Simulation summary

Task: estimate the r2SCAN result for Sc4GaGeN [Cmcm, orthorhombic].
Answer: volume per atom 18 A^3/atom

Task: estimate the r2SCAN+rVV10 result for Ti(IO3)2F2 [P2_1, monoclinic].
Answer: volume per atom 14 A^3/atom